Calculated properties

ωB97M-V/SMD//B3LYP-D4 run on the aqueous cleavage of the Al-N bond of Al(OH)2(H2O)-NHAl(OH)2(H2O) (a cluster model of AlN) by H2PO4⁻, 3 further explicit waters, etchant at 1 mol/L, a path on which the metal first binds the new group (remark: this method missed its lab check; the metal has fewer neighbors than in many solids, so may react far more easily than its film; the metal may hold too few waters; ωB97M-V's barriers on metals are below measured ones; forms with a further bridge, which can be much lower, were left out) finished: gas-phase electronic part of the Gibbs energy barrier at 25 °C = -37.9 kJ/mol, continuum solvation part of the Gibbs energy barrier at 25 °C = 89.7 kJ/mol, zero-point part of the Gibbs energy barrier at 25 °C = -9.2 kJ/mol, thermal enthalpy part of the Gibbs energy barrier at 25 °C = -0.9 kJ/mol, entropic (-TΔS) part of the Gibbs energy barrier at 25 °C = 2.4 kJ/mol
ωB97M-V/SMD//B3LYP-D4 with 12 explicit outer waters run on aqueous-phase [Ru(C₃H₄N₂)(H₂O)₅]3+, octahedral, doublet, ligand bound by 1 ring N, protonated at ring N; ligand, in any protonation state: pyrazole finished: total intrinsic atomic orbital charge on the outer waters = 0.88 e
DFT-PBEsol run on Ti-doped polar orthorhombic HfO₂ (Pca2₁) with Ti on 12.5% of cation sites, stress-free, one quasi-random Hf28Ti4O64 cell, single domain, axis 1 the long one and 3 along the polarization as counted from fluorite (remark: not checked against measurements) finished: elastic constant C44 = 85 GPa, elastic constant C55 = 80 GPa, elastic constant C66 = 126 GPa
r2SCAN+rVV10//rev-vdW-DF2 run on CH₃CHCH₂* → CH₂CHCH₂* + H* on Ir(111) (remark: the same calculation in rev-vdW-DF2 missed its lab check) finished: activation barrier from the adsorbed reactant = 0.45 eV, energy of the transition state relative to the gas-phase reactant = -1.15 eV